Simulation summary

Si–O bond cleavage in Si(OH)3-OH by F⁻ in aqueous solution, no further explicit waters, etchant at 1 mol/L, associative path by ωB97M-V/C-PCM//B3LYP-D4 (remark: this method missed its lab check; with so few waters the barrier may be far off) → ΔG‡(25 °C, largest rise from reactants or any earlier minimum) 60.2 kJ/mol, log10(k_Eyring/s⁻¹) per bond at 25 °C with 1 mol/L etchant 2.3
HfO2/SiO2/Si(001), added S atom (bonded to 1 H at 1.34 Å and 1 Si at 2.13 Å with an angle of 97°; 0.4 Å into the amorphous SiO2 from the Si/SiO2 interface at the channel's upper face) at a Si dangling bond (backed by two Si and one O) with added SH (charge 0; at the Si/SiO2 interface at the channel's upper face) in a stack by r2SCAN ΔSCF on HSE06 geometries (remark: atoms' shifts narrowly missed their lab check; one small model of the interface) → Si-VBM-referenced S 2p3/2 binding energy Eb with single-line calibration to experiment 162.06 eV
TiO2(001) (anatase, hydroxylated, terminal OH at 4.7 nm⁻²), surface O atom (bonded to Ti, and to Ti of the adsorbate; 0.1 Å below the adsorbate-free surface's top heavy atom) beside the adsorbed product of the step O-TiI3* + H2O → O-TiI2(OH)* + HI (earlier: TiI4 binds at O-H and loses I as HI), coverage 0.78 per nm² by HSE06 ΔSCF on r2SCAN+rVV10 geometries (remark: its lab check passed, but had no case like this; the real surface's full reconstruction is left out; the product may have lower forms) → O 1s core ionization energy (relative to the vacuum level of the surface with no adsorbate, calibrated using one experimental peak) 536.03 eV, EB(O 1s) − EB(substrate O 1s) 0.27 eV
Si(110) with a monolayer of H (one on each outermost Si atom), etch step (*Si)(*SiH)2Si• + BCl3(g) → (*Si)(*SiH)2SiCl + BCl2(g) (the dangling bond taking Cl from BCl3), 1.25 nm² cell by r2SCAN+rVV10 (remark: its k-points omit Γ, so the gap may be too wide) → lowest unoccupied energy level of the slab relative to vacuum after the reaction step and removal of any gaseous product -3.39 eV
diamond-cubic germanium, B at an interstitial site (B_{i}), charge -1 by hybrid DFT (HSE06) (remark: rough, as its electronic state depends on the k-points) → on-site IFC of B (softest axis) 8.0 eV/Å², on-site force constant of B along the intermediate principal axis 8.4 eV/Å², on-site force constant of B along the stiffest direction 21.0 eV/Å²
reaction TiI4* → TiI3* + I* on Al-terminated γ-TiAl(110) precovered with 8.8 CH3 per nm², 1.37 nm² cell by optB88-vdW//rev-vdW-DF2 (remark: the same calculation in rev-vdW-DF2 missed its lab check on clean surfaces' barriers; the layer has a lower arrangement that the search missed; the surface itself rearranges; counts from the reactant's rearranged layer; the search may have missed a lower arrangement of the layer; may include a further rebuilding of the surface; the layer is metastable; it binds differently on the clean surface; DFT didn't follow the whole path; the clean surface's value is doubtful) → transition-state destabilisation relative to the clean surface, both energies referenced to the gas (positive = less stable) 0.54 eV
a shorted capacitor of tetragonal (P4mm) PbZr0.5Ti0.5O3 (001) between Rh(001) electrodes, 17 cation planes thick, ending in (Zr,Ti)O2, ordered alloy, fcc Rh strained to fit the film, abrupt single-domain model by r2SCAN+rVV10 (remark: not checked against measurements; the electrode is strained by up to 6.0%) → zero-field out-of-plane polarisation of the structure at the centre of the film 77.8 μC/cm2, electric displacement field (D) at the film midplane 76.1 μC/cm2, through-thickness strain in the middle of the film relative to bulk strained to the same in-plane lattice -0.6 %
(101) surface of α-cristobalite SiO2 with 4.9 Q³ silanols/nm², band of the Hf-Cl stretch of Cl bonded to Hf (mixed with the Hf-O stretch of OH bonded to Hf and Si; the lower in wavenumber of 2 such; one mode per cell) at the reacting site after the step O-HfCl3* + MeOH → O-HfCl2(OMe)* + HCl (earlier: HfCl4 binds at O-H and loses Cl as HCl), 1.6 nm² cell by r2SCAN+rVV10 (remark: the product may have lower forms) → average length of the stretching bonds 2.390 Å, longitudinal Cartesian force constant between the bonded atoms 10.8 eV/Å²
wurtzite aluminium nitride [No. 186], Pt-for-Al substitution (Pt_{Al}), charge -1, spin 1, about Cs symmetry, nucleus: Al with 4 N at 1.82 to 1.90 Å, 3.04 Å from the atom with the most spin, mean of 2 alike by r2SCAN on HSE06 geometries (remark: the isotropic part lacks core polarization) → ²⁷Al Fermi contact coupling A_iso 6.69 MHz, axial part b of the aluminum-27 hyperfine interaction (A∥ = A_iso + 2b) 0.55 MHz
isolated Ti adatom on W(110) under 3% biaxial compressive strain by r2SCAN+rVV10 (remark: this method missed its lab check on metal adatoms) → energy change on adsorbing an isolated atom on the surface (negative if bound) -5.075 eV
Zr adatom at a close-packed Pt(100) step by transition-state theory on r2SCAN+rVV10 (remark: this method missed its lab check on barriers; the adatom is metastable, as it's lower once it enters or rearranges the surface; the program warned about an electronic state) → intralayer hop rate per path on the terrace, 25 °C 2.1e-12 s⁻¹, intralayer hop rate per path on the terrace, 100 °C 1.5e-07 s⁻¹, intralayer hop rate per path on the terrace, 250 °C 0.052 s⁻¹, intralayer hop rate per path on the terrace, 400 °C 61 s⁻¹
clean (110)-oriented RuAl surface, surface Ru atom (bonded to 6 Al and 4 Ru, and to N of the adsorbate; 0.1 Å above the adsorbate-free surface's top heavy atom) beside intact adsorbed EtNH2, coverage 1.00 per nm² by r2SCAN ΔSCF on r2SCAN+rVV10 geometries (remark: its lab check passed, but had no case like this) → EB(Ru 3d5/2) − EB(substrate Ru 3d5/2) 0.21 eV, Ru 3d5/2 CLS in the initial-state approximation, relative to the substrate peak 0.33 eV, ΔBE_final(Ru 3d5/2) vs. substrate peak -0.12 eV
m-hafnium dioxide, P-for-O substitution (P_{O}), threefold O site, charge -1, P relaxed off the site, no free-carrier scattering, 1e20 defects/cm³ by HSE06 (partly with r2SCAN force constants) + T-matrix and Boltzmann transport (remark: the same calculation in r2SCAN missed its lab check on dopants that give free carriers; the host's anharmonic force constants fit less well than usual) → mean phonon-defect scattering rate at 1.5 THz (mass perturbation only) 0.0088 ns⁻¹, mean phonon-defect scattering rate at 2 THz (mass perturbation only) 0.028 ns⁻¹, mean phonon-defect scattering rate at 3 THz (mass perturbation only) 0.19 ns⁻¹, mean phonon-defect scattering rate at 4 THz (mass perturbation only) 1.9 ns⁻¹, mean phonon-defect scattering rate at 6 THz (mass perturbation only) 15 ns⁻¹, mean phonon-defect scattering rate at 8 THz (mass perturbation only) 25 ns⁻¹
molybdenum (Mo) [No. 229], (100) cleavage with Ag replacing Mo atoms at the fracture plane, 2.52 Ag per nm² or 1 per 4 primitive cells of the plane, neutral cell, cut between atomic planes 1.58 Å apart by DFT (r2SCAN) (remark: r2SCAN probably overstates the clean faces' magnetism) → max. atomic magnetic moment (rigid opening displacement δ = 2.2 Å) 0.97 μ_B, largest local moment μ_max in the unrelaxed, widely separated halves 1.12 μ_B
Al2O3/4H-SiC(0001) interface, Al atom (bonded to 3 O at 1.81 to 1.91 Å and 1 Al at 2.48 Å; 1.9 Å from the defect's centre; 5.0 Å into the amorphous Al2O3 from the interface at the C face (000-1) of 4H-SiC) at an O vacancy (charge 0; 5.3 Å into the amorphous Al2O3 from the interface at the C face (000-1) of 4H-SiC) in a stack by PBEsol ΔSCF on HSE06 geometries (remark: atoms' shifts narrowly missed their lab check; one small model of the interface; the frozen core made Al's shifts 12% off in test molecules) → Al 2p CLS vs. the same atom with the defect absent -1.39 eV, contribution of initial-state effects to the aluminum 2p XPS shift compared with the same atom without the defect -0.84 eV, core-hole screening contribution to the Al 2p shift with respect to the same atom in the absence of the defect -0.55 eV
Ga2O3 (amorphous), reaction Ga-O + HCl → Ga-Cl + H-O of one molecule with one Ga-O bond, at one 1.85 Å bond picked as typical, with the attacked Ga bonded to 4 O, and the leaving O to 3 Ga at angles of 113° and 130° to the bond by r2SCAN+rVV10 (remark: this method missed its lab check on reaction energies; a learned potential made the glass; other bonds change too; the search is unsure in glasses with a metal; the molecule falls apart with no barrier; the attacked bond doesn't fully break; includes a lasting rearrangement of the glass) → reaction free energy ΔG (T = 25 °C, p = 1 bar for each gas) 0.90 eV, reaction free energy ΔG (T = 400 °C, p = 1 bar for each gas) 1.51 eV, reaction free energy ΔG (T = 900 °C, p = 1 bar for each gas) 2.32 eV